Calculations on the initial uptake of bis(ethylcyclopentadienyl)ruthenium after the inhibitor butylamine (100 Pa; a full layer wherever it stays) on bare Ru(0001) versus amorphous Si3N4 with 4.3 NH2 and 4.3 NH per nm² (precursor at 10 Pa) with transition-state theory on rev-vdW-DF2//r2SCAN+rVV10 (no better than guessing on published processes) (remark: this method missed its lab check on sticking probabilities; first steps on ideal surfaces, not a film's selectivity; one patch of a glass that a learned potential made; the slab has a lower form; this approach missed its lab check on selectivity; uptake on Ru(0001) is rough; uptake on Si3N4 is rough) yield a lg of the substrate-to-substrate uptake rate ratio, Ru(0001) divided by Si3N4, T = 150 °C of 16.9, a lg of the substrate-to-substrate uptake rate ratio, Ru(0001) divided by Si3N4, T = 250 °C of 13.7 and a lg of the substrate-to-substrate uptake rate ratio, Ru(0001) divided by Si3N4, T = 350 °C of 11.5.